Computed values

## V2Si4O13 (#5)
r²SCAN+U results
net magnetic moment μ: 0.00 μ_B/atom

## MgK2SiTe2S2 (#113)
DFT (r2SCAN) results
net magnetic moment μ: 0.00 μ_B/atom

## AlTa7 (#229)
DFT (r2SCAN) results
net magnetic moment μ: 0.00 μ_B/atom

## Zr16Hf4O37S (#1)
DFT (r2SCAN) results
net magnetic moment μ: 0.00 μ_B/atom

## Sc2ON (I41/amd)
DFT (r2SCAN) results
net magnetic moment μ: 0.00 μ_B/atom

## Al2S3 (#167)
HSE06+D3 results
net magnetic moment μ: 0.00 μ_B/atom

## InZnLiS3 (#160)
DFT (r2SCAN) results
net magnetic moment μ: 0.00 μ_B/atom

## ZrCoSi (Pnma)
DFT (PBEsol) results
net magnetic moment μ: 0.00 μ_B/atom